DFT results

r²SCAN + spin-orbit coupling run on NaSb (P21/c), electrons (remark: The undoped crystal's own electrons and holes change the coefficient by 10 μV/K or more up to 10¹⁸ per cm³ at 600 K and up to 10¹⁹ at 900 K, and the second set's often at heavier doping and lower temperature too. Those values hang on the gap, and on giving electrons and holes the same relaxation time. r2SCAN usually makes a gap too narrow. HSE06 gives these bands a gap of 0.89 eV) finished: thermoelectric power at 900 K and a carrier density of 1e+18 cm⁻³ = -242 uV/K, thermoelectric power at 900 K and a carrier density of 1e+19 cm⁻³ = -394 uV/K, thermoelectric power at 900 K and a carrier density of 1e+20 cm⁻³ = -246 uV/K, thermoelectric power at 900 K and a carrier density of 1e+21 cm⁻³ = -110 uV/K
HSE06 + spin-orbit coupling run on Ag2GeS3 (Cc), mobile holes (h⁺) finished: thermoelectric power at 900 K and a carrier density of 1e+18 cm⁻³ = 765 uV/K, thermoelectric power at 900 K and a carrier density of 1e+19 cm⁻³ = 567 uV/K, thermoelectric power at 900 K and a carrier density of 1e+20 cm⁻³ = 370 uV/K, thermoelectric power at 900 K and a carrier density of 1e+21 cm⁻³ = 180 uV/K
r²SCAN + spin-orbit coupling run on LiAl(PO4)(OH) (P-1), free carriers (electrons) finished: thermoelectric power at 900 K and a carrier density of 1e+18 cm⁻³ = -552 uV/K, thermoelectric power at 900 K and a carrier density of 1e+19 cm⁻³ = -355 uV/K, thermoelectric power at 900 K and a carrier density of 1e+20 cm⁻³ = -170 uV/K
r²SCAN + spin-orbit coupling run on C12H8FeN10 (C2/m), mobile holes (h⁺) finished: thermoelectric power at 900 K and a carrier density of 1e+18 cm⁻³ = 751 uV/K, thermoelectric power at 900 K and a carrier density of 1e+19 cm⁻³ = 555 uV/K, thermoelectric power at 900 K and a carrier density of 1e+20 cm⁻³ = 356 uV/K, thermoelectric power at 900 K and a carrier density of 1e+21 cm⁻³ = 154 uV/K
HSE06 + spin-orbit coupling run on Ba3Bi2TeO9 (P-3c1), electrons finished: thermoelectric power at 900 K and a carrier density of 1e+18 cm⁻³ = -558 uV/K, thermoelectric power at 900 K and a carrier density of 1e+19 cm⁻³ = -361 uV/K, thermoelectric power at 900 K and a carrier density of 1e+20 cm⁻³ = -177 uV/K, thermoelectric power at 900 K and a carrier density of 1e+21 cm⁻³ = -61 uV/K
HSE06 + spin-orbit coupling run on α-copper(I) gallium oxide, mobile holes (h⁺) finished: thermoelectric power at 900 K and a carrier density of 1e+18 cm⁻³ = 866 uV/K, thermoelectric power at 900 K and a carrier density of 1e+19 cm⁻³ = 668 uV/K, thermoelectric power at 900 K and a carrier density of 1e+20 cm⁻³ = 469 uV/K, thermoelectric power at 900 K and a carrier density of 1e+21 cm⁻³ = 269 uV/K
HSE06 + spin-orbit coupling run on MgIn2Se4 (R-3m), holes finished: thermoelectric power at 900 K and a carrier density of 1e+18 cm⁻³ = 722 uV/K, thermoelectric power at 900 K and a carrier density of 1e+19 cm⁻³ = 543 uV/K, thermoelectric power at 900 K and a carrier density of 1e+20 cm⁻³ = 350 uV/K, thermoelectric power at 900 K and a carrier density of 1e+21 cm⁻³ = 176 uV/K
r²SCAN + spin-orbit coupling run on Na5Y4Si4O16F (I-4), mobile holes (h⁺) (remark: The holes are so heavy that they may hop rather than move in bands, which the calculation assumes) finished: thermoelectric power at 900 K and a carrier density of 1e+18 cm⁻³ = 871 uV/K, thermoelectric power at 900 K and a carrier density of 1e+19 cm⁻³ = 673 uV/K, thermoelectric power at 900 K and a carrier density of 1e+20 cm⁻³ = 474 uV/K, thermoelectric power at 900 K and a carrier density of 1e+21 cm⁻³ = 276 uV/K
r²SCAN + spin-orbit coupling run on Cu2Ga2SeS3 (C2), electrons finished: thermoelectric power at 900 K and a carrier density of 1e+18 cm⁻³ = -409 uV/K, thermoelectric power at 900 K and a carrier density of 1e+19 cm⁻³ = -221 uV/K, thermoelectric power at 900 K and a carrier density of 1e+20 cm⁻³ = -86 uV/K
r²SCAN + spin-orbit coupling run on Li3PrBi2 (P-3m1), electrons (remark: The undoped crystal's own electrons and holes change the coefficient by 10 μV/K or more up to 10²¹ per cm³ at 300 K, up to 10²¹ at 600 K and up to 10²¹ at 900 K, and the second set's often at heavier doping and lower temperature too. Those values hang on the overlap, and on giving electrons and holes the same relaxation time. r2SCAN can close a real gap. In the DFT code and without spin-orbit coupling, HSE06 gives these bands no gap) finished: thermoelectric power at 900 K and a carrier density of 1e+18 cm⁻³ = -23 uV/K, thermoelectric power at 900 K and a carrier density of 1e+19 cm⁻³ = -24 uV/K, thermoelectric power at 900 K and a carrier density of 1e+20 cm⁻³ = -34 uV/K, thermoelectric power at 900 K and a carrier density of 1e+21 cm⁻³ = -71 uV/K
r²SCAN + spin-orbit coupling run on Ca2Bi2O2Se3 (C2/m), free carriers (electrons) (remark: The undoped crystal's own electrons and holes change the coefficient by 10 μV/K or more up to 10¹⁹ per cm³ at 900 K, and the second set's often at heavier doping and lower temperature too. Those values hang on the gap, and on giving electrons and holes the same relaxation time. r2SCAN usually makes a gap too narrow. HSE06 gives these bands a gap of 0.97 eV) finished: thermoelectric power at 900 K and a carrier density of 1e+18 cm⁻³ = -198 uV/K, thermoelectric power at 900 K and a carrier density of 1e+19 cm⁻³ = -505 uV/K, thermoelectric power at 900 K and a carrier density of 1e+20 cm⁻³ = -325 uV/K, thermoelectric power at 900 K and a carrier density of 1e+21 cm⁻³ = -141 uV/K
r²SCAN + spin-orbit coupling run on Ba3SiO (Imma), mobile holes (h⁺) (remark: The undoped crystal's own electrons and holes change the coefficient by 10 μV/K or more up to 10¹⁸ per cm³ at 300 K, up to 10¹⁹ at 600 K and up to 10²⁰ at 900 K, and the second set's often at heavier doping and lower temperature too. Those values hang on the gap, and on giving electrons and holes the same relaxation time. r2SCAN usually makes a gap too narrow. HSE06 gives these bands a gap of 0.34 eV) finished: thermoelectric power at 900 K and a carrier density of 1e+18 cm⁻³ = 4 uV/K, thermoelectric power at 900 K and a carrier density of 1e+19 cm⁻³ = 67 uV/K, thermoelectric power at 900 K and a carrier density of 1e+20 cm⁻³ = 232 uV/K, thermoelectric power at 900 K and a carrier density of 1e+21 cm⁻³ = 136 uV/K
HSE06 + spin-orbit coupling run on YBiV2O8 (I-4m2), mobile holes (h⁺) finished: thermoelectric power at 900 K and a carrier density of 1e+18 cm⁻³ = 727 uV/K, thermoelectric power at 900 K and a carrier density of 1e+19 cm⁻³ = 529 uV/K, thermoelectric power at 900 K and a carrier density of 1e+20 cm⁻³ = 332 uV/K, thermoelectric power at 900 K and a carrier density of 1e+21 cm⁻³ = 146 uV/K
HSE06 + spin-orbit coupling run on Sr3P14 (P21/c), free carriers (electrons) finished: thermoelectric power at 900 K and a carrier density of 1e+18 cm⁻³ = -744 uV/K, thermoelectric power at 900 K and a carrier density of 1e+19 cm⁻³ = -546 uV/K, thermoelectric power at 900 K and a carrier density of 1e+20 cm⁻³ = -348 uV/K, thermoelectric power at 900 K and a carrier density of 1e+21 cm⁻³ = -154 uV/K
r²SCAN + spin-orbit coupling run on BaCa2Y6O12 (P-6), mobile holes (h⁺) (remark: The holes are so heavy that they may hop rather than move in bands, which the calculation assumes) finished: thermoelectric power at 900 K and a carrier density of 1e+18 cm⁻³ = 850 uV/K, thermoelectric power at 900 K and a carrier density of 1e+19 cm⁻³ = 652 uV/K, thermoelectric power at 900 K and a carrier density of 1e+20 cm⁻³ = 453 uV/K, thermoelectric power at 900 K and a carrier density of 1e+21 cm⁻³ = 255 uV/K
r²SCAN + spin-orbit coupling run on BiMg2ScO6 (R3), free carriers (electrons) finished: thermoelectric power at 900 K and a carrier density of 1e+18 cm⁻³ = -604 uV/K, thermoelectric power at 900 K and a carrier density of 1e+19 cm⁻³ = -408 uV/K, thermoelectric power at 900 K and a carrier density of 1e+20 cm⁻³ = -224 uV/K, thermoelectric power at 900 K and a carrier density of 1e+21 cm⁻³ = -102 uV/K